DFT (LDA) gives Fe2PdPt5 (space group Fmmm, #69) a density of states N(E) averaged over approximately EF ± 0.4 eV of 1.087 states/eV per atom, an electron spin polarization in an energy window around EF of -8.93 % and a largest atomic spin magnetic moment of 3.016 μB.
vdW-DF-C09 gives a neutral Ta-on-Mo antisite in TaMoTe4 (space group P-6m2) (24-atom cell) (remark: doubtful) a density of states N(E) averaged over approximately EF ± 0.4 eV of 0.578 states/eV per atom.
r2SCAN+D3(BJ) gives a neutral Nb vacancy (VNb) (site 1 of 3) in TaNb3S4Se4 (space group P3m1, #156) (36 atoms per supercell) (remark: doubtful) a density of states N(E) averaged over approximately EF ± 0.4 eV of 0.551 states/eV per atom.
DFT (LDA) gives Ir-site Ag (AgIr) in C15 YIr2 (1 in every 16 substituted) a density of states N(E) averaged over approximately EF ± 0.4 eV of 0.695 states/eV per atom.
DFT (LDA) gives N-site O (ON) (site 1 of 2) in B3N2P (space group P3m1, #156) (12.5% O-doped) a density of states N(E) averaged over approximately EF ± 0.4 eV of 0.062 states/eV per atom.
DFT (LDA) gives a neutral Mn-on-Zn antisite defect (MnZn) in ZnMn2Se4 (space group I41/amd, #141) (28 atoms per supercell) a density of states N(E) averaged over approximately EF ± 0.4 eV of 0.552 states/eV per atom, an electron spin polarization in an energy window around EF of 31.05 %, a net spin magnetisation per cell of 36.33 μB and a largest atomic spin magnetic moment of 4.188 μB.
DFT-PBE gives Sn-site Ga (GaSn) in SnSiGe2 (space group R3m, #160) (1 in every 7 substituted) a density of states N(E) averaged over approximately EF ± 0.4 eV of 0.119 states/eV per atom.
PBE+D3(BJ) gives Ta-site Bi (BiTa) in TaMoS2Se2 (space group P-6m2, #187) (1 in every 4 substituted) a density of states N(E) averaged over approximately EF ± 0.4 eV of 0.235 states/eV per atom.
DFT-PBE gives Sn-site In (InSn) (next to 3 Co and 3 Cu) in CoAuCu2Sn4 (space group P3m1, #156) (25% In-doped) a density of states N(E) averaged over approximately EF ± 0.4 eV of 0.564 states/eV per atom.
DFT-r2SCAN predicts that Ir-site Al (AlIr) (next to 3 Ni, 1 Ru and 6 Si) in RuIr3Ni2Si3 (space group P3m1, #156) (1 in every 12 substituted) has a density of states N(E) averaged over approximately EF ± 0.4 eV of 0.663 states/eV per atom.
DFT-PBEsol predicts that OsFe3B4 (space group Pm, #6) has a density of states N(E) averaged over approximately EF ± 0.4 eV of 0.723 states/eV per atom, an electron spin polarization in an energy window around EF of -52.35 % and a largest atomic spin magnetic moment of 1.625 μB.
TPSS predicts that Ta substituting for Hf in TiHfCN (space group R3m) (1 in 7) has a density of states N(E) averaged over approximately EF ± 0.4 eV of 0.300 states/eV per atom.
DFT-PBEsol gives a neutral Ga-on-Y antisite defect (GaY) in YGa2 (space group P6/mmm, #191) (24 atoms per supercell) a density of states N(E) averaged over approximately EF ± 0.4 eV of 0.452 states/eV per atom.
DFT-r2SCAN gives R8 germanium a density of states N(E) averaged over approximately EF ± 0.4 eV of 0.115 states/eV per atom.
DFT-PBEsol predicts that a neutral Ni-on-Sn antisite defect (NiSn) in hexagonal Ni3Sn (24 atoms per supercell) (remark: doubtful) has a density of states N(E) averaged over approximately EF ± 0.4 eV of 1.022 states/eV per atom, an electron spin polarization in an energy window around EF of -11.54 % and a net spin magnetisation per cell of 1.429 μB.
rSCAN gives AgPb (space group Pm-3m, #221) a density of states N(E) averaged over approximately EF ± 0.4 eV of 0.321 states/eV per atom and a ΔE_mix vs. Im-3m Pb and Im-3m Ag of 85.94 meV/atom.
DFT (LDA) gives a neutral Sb vacancy (site 7 of 7) in Zr4GeSb7 (space group Pm) (24-atom cell) a density of states N(E) averaged over approximately EF ± 0.4 eV of 0.393 states/eV per atom.
DFT-PBEsol predicts that a neutral Fe-on-Ag antisite defect (FeAg) in Fe3Ag (space group Pm-3m, #221) (32 atoms per supercell) has a density of states N(E) averaged over approximately EF ± 0.4 eV of 1.021 states/eV per atom, an electron spin polarization in an energy window around EF of -51.82 %, a net spin magnetisation per cell of 64.09 μB and a largest atomic spin magnetic moment of 2.589 μB.
DFT-r2SCAN gives Nb substituting for W in TaWMoN3 (space group R3) (under +0.75% of biaxial strain in the (0001) plane, 1 in 4) a density of states N(E) averaged over approximately EF ± 0.4 eV of 0.458 states/eV per atom.
DFT-PBEsol predicts that Ta-site Nb (NbTa) in TaMoCo4 (space group F-43m, #216) (1 in every 4 substituted) has a density of states N(E) averaged over approximately EF ± 0.4 eV of 1.630 states/eV per atom.
DFT-PBEsol gives Ti-site Zr (ZrTi) in TiGeSi (space group Fdd2, #43) (8.33% Zr-doped) a density of states N(E) averaged over approximately EF ± 0.4 eV of 0.357 states/eV per atom.
DFT-PBEsol gives N-site O (ON) (next to 3 Cr and 3 W) in W2MoCrN4 (space group P-3m1, #164) (1 in every 16 substituted) (remark: doubtful) a density of states N(E) averaged over approximately EF ± 0.4 eV of 0.539 states/eV per atom.
DFT-r2SCAN predicts that Mo-site In (InMo) (12-fold site) in Ta2Mo2S5Te3 (space group Cm, #8) (12.5% In-doped) (remark: doubtful: the average over energy may be far from the value at the Fermi level itself, and can even change the other way) has a density of states N(E) averaged over approximately EF ± 0.4 eV of 0.368 states/eV per atom.
DFT (LDA) gives Au3CuBi2In2Sn (space group P3m1) a density of states N(E) averaged over approximately EF ± 0.4 eV of 0.369 states/eV per atom.